First-principles data

formula, symmetry, theory, bulk elastic modulus [GPa]
ScTi₂N₂, R3̄m, r2SCAN, 192
SrNdCuS₃, Pnma, r2SCAN, 71